Calculated properties

near-interface V_S, amorphous HfO2 on 1L MoS2, 1.5 Å into the monolayer MoS2 from interface 2, total charge 0, reaction: the S vacancy + H2 → 2 H on its cations by HSE06+D3(BJ) (remark: one path at one site in one model; a lower spin state wasn't relaxed; not checked against measurements) → ΔE‡ (forward) 0.58 eV, reverse activation energy 1.07 eV